Simulation summary

Crystal & Space group & Method & Result \\
\hline
B$_4$BaMo$_3$O$_{12}$ & C2 & r2SCAN+U & shortest B–O distance 1.33 Å; shortest Mo–O distance 1.98 Å; shortest Ba–O distance 2.58 Å \\
Ba2Ag3Zn4Ga & P-4m2 & r2SCAN meta-GGA & CIE L* 87; CIE a* -2; CIELAB yellow-blue coordinate b* 3; chroma in the CIE L*a*b* colour space 4 \\
Au$_2$Ba$_2$Sb & C2/m & r2SCAN+rVV10 & volume per atom 32.3 Å^3/atom \\
MnNbNiPt & Pmmm & r2SCAN meta-GGA & on-site magnetic moment m_Nb -0.79 Bohr magnetons; on-site magnetic moment m_Mn 3.06 Bohr magnetons \\
C$_{15}$H$_{11}$CuN$_{11}$ & P$\bar{1}$ & r2SCAN+rVV10 & spin splitting between the valence band edges 0.01 eV; opposite-spin CBM relative to the overall CBM 0.63 eV \\
Ba2YZn6 & P6/mmm & r2SCAN meta-GGA & real permittivity ε′ at 633 nm -11; imaginary dielectric function ε$_2$(633 nm) 10 \\
Ir$_5$Ru & P4/mmm & r2SCAN meta-GGA & optical absorption per unit volume of a small spherical particle in water between 400 and 700 nm 6.8 μm²/μm³; optical absorption per unit volume of a small spherical particle in water between 700 and 1350 nm 1.9 μm²/μm³ \\
Cu$_2$Mn$_2$O$_7$ & C2/c & r2SCAN+U & energy above the convex hull 231 meV/atom; mass per unit volume 4.25 g/cm³ \\
GaMnPd$_5$ & P4/mmm & r2SCAN meta-GGA & density of states at the Fermi level 0.44 per eV per atom \\
RbBiBe2F8 & R32 & r2SCAN meta-GGA & calculated smallest direct gap including spin–orbit coupling (SOC) 4.89 eV \\
NP$_2$Sc$_6$ & P2$_1$/c & r2SCAN meta-GGA & elastic stiffness constant C$_{11}$ 150 GPa; elastic stiffness constant C$_{12}$ 64.2 GPa; elastic stiffness constant C$_{13}$ 42.4 GPa; elastic stiffness constant C$_{22}$ 182 GPa; elastic stiffness constant C$_{23}$ 74.4 GPa; elastic stiffness constant C$_{33}$ 160 GPa \\
Ba$_5$Pt$_5$Zn$_2$ & C2/m & r2SCAN meta-GGA & spectral position of the reflectivity minimum 480 nm; R$_{min}$ at the reflectivity dip 41 % \\
AmGeKS$_4$ & P2$_1$ & r2SCAN+rVV10 & EFG tensor eigenvalue V$_{zz}$ for K 0.90 ×10²¹ V/m²; asymmetry parameter of the electric field gradient at K 0.26; K quadrupolar coupling magnitude 1.31 MHz; highest K NQR frequency 0.660 MHz; EFG tensor eigenvalue V$_{zz}$ for Ge -2.67 ×10²¹ V/m²; asymmetry parameter of the electric field gradient at Ge 0.61 \\
Rb4Ca3F10 & I4/mmm & r2SCAN meta-GGA & E$_{form}$ -3.62 eV per atom \\
Bi$_2$CuS$_3$ & P$\bar{1}$ & r2SCAN with spin–orbit coupling & SOC-induced valence-band spin splitting 0.00 meV; valence-band spin-splitting coefficient α 0.00 eV Å; spin splitting Δ$_{CB}$ 0.00 meV; conduction band spin splitting parameter α$_c$ 0.00 eV Å \\
Ga$_8$Pd$_2$Pt & C2/m & r2SCAN meta-GGA & real permittivity ε′ at 633 nm -12; imaginary dielectric function ε$_2$(633 nm) 27 \\